Computed values

Formula & Space group & Method & Shear modulus [GPa] & Young's modulus [GPa] \\
\hline
orthorhombic MnPtZn2 & Pmmn & r2SCAN meta-GGA & 55 & 145 \\
tetragonal Y6Al3O2 & I4/mmm & r2SCAN+rVV10 & 31 & 80 \\
hexagonal Mg2HfTa3N6 & P63/mcm & r2SCAN meta-GGA & 209 & 501 \\
rhombohedral As2Te2Se & R-3m & r2SCAN+rVV10 & 23 & 57 \\
hexagonal SrIn2As2 & P63/mmc & r2SCAN meta-GGA & 33 & 81 \\
tetragonal ordered Hg0.8Cd0.2Se & I-4m2 & r2SCAN meta-GGA & 14 & 38 \\
TaON & I41md & r2SCAN meta-GGA & 73 & 198 \\
tetragonal ordered Mg0.2Hg0.8Te & I-4m2 & r2SCAN+rVV10 & 13 & 36 \\